DFT results

compound & symmetry & case & theory & remark & result \\
\hline
BaMg2O3 & Immm, #71 & -1.5% biaxial strain in the (010) plane & PBEsol & - & strain energy per atom 4.020 meV per atom; mean in-plane stress σ∥ (positive = tensile) -3.285 GPa \\
ZrTa5C6 & P-3m1, #164 & - & PET-OMat-S (machine-learned potential) & - & G_VRH 182.7 GPa; Hill Young's modulus EH 453.4 GPa; C11 525.0 GPa; C12 161.3 GPa; C13 191.7 GPa; C33 487.5 GPa \\
Cd4SnSb & P4/mmm & - & LDA & - & heat of formation 0.11 eV atom⁻¹ \\
W2TiC2Si & Amm2 & - & PBEsol & - & density of electronic states g(E) within roughly 0.2 eV on either side of the Fermi level 0.710 states/eV per atom; orientationally averaged unscreened plasma frequency 3.259 eV; (ρλ)_avg over directions 13.03 10⁻¹⁶ Ω m² \\
TiTa2Ru5Al2 & P4/mmm, #123 & - & LDA & - & density of electronic states g(E) within roughly 0.2 eV on either side of the Fermi level 0.380 states/eV per atom \\
ZnGeO3 & Amm2, #38 & +2.4% uniaxial strain along [010] & r2SCAN & - & lattice parameter along the a axis 2.996 angstrom; length of lattice vector b 5.701 angstrom; c-axis length 8.361 angstrom; D_calc 4.326 g/cm³; average nearest-neighbor distance 1.805 angstrom; shortest center-to-vertex distance in the Ge coordination polyhedron 1.731 angstrom \\
RbCu3SSe & P3m1 & on the lattice of CsCu3SSe & r2SCAN & - & average nearest-neighbor distance 2.420 angstrom; mean distance between the rubidium site and the 6 closest atoms 3.594 angstrom \\
YLaAl4 & F-43m, #216 & on the lattice of YScAl4 & WC & - & density of electronic states g(E) within roughly 0.2 eV on either side of the Fermi level 0.648 states/eV per atom \\
Zn2Si2PSb3 & C2, #5 & - & LAK & doubtful: it includes the strain energy of another functional's geometry & heat of formation -0.09 eV atom⁻¹ \\
Mg2Sc3TiC2Sn2 & Fmmm, #69 & - & r2SCAN & - & density of electronic states g(E) within roughly 0.4 eV on either side of the Fermi level 0.333 states/eV per atom; maximum phonon frequency at Γ (simulation cell) 595.4 1/cm; excess enthalpy over a mechanical mixture of P4/mmm MgSc2CSn and P4/mmm MgTi2CSn 12.20 meV per atom \\
Na3Bi2SbTe6 & C2/m, #12 & - & r2SCAN+D3(BJ) & doubtful: it includes the strain energy of another functional's geometry & heat of formation -0.61 eV atom⁻¹ \\
NiAs-type AlAs & - & +2% uniaxial strain along [0001], other dimensions held & HSE06 & - & frequency of the lowest Γ-point optical mode (negative values denote imaginary frequencies) 147.1 1/cm \\
In4AsSb3 & Pmm2, #25 & -2% biaxial strain in the (001) plane & r2SCAN & without LO-TO splitting & highest optical phonon frequency at Γ 208 1/cm \\
Ga2AlPAs2 & I-4m2, #119 & - & BEEF-vdW & - & C13 45.97 GPa; C33 107.4 GPa; C44 51.06 GPa; Hill-averaged Poisson ratio 0.237; calculated Vickers hardness (empirical relation) 6.382 GPa; speed of sound (longitudinal, polycrystalline) 5.409 km/s \\
InGa2AlP4 & R3m & - & PBEsol & - & heat of formation -0.37 eV atom⁻¹ \\
Li4AgAu3O4 & C2/m, #12 & - & HSE06 & - & average electron effective mass 0.53 m_0 \\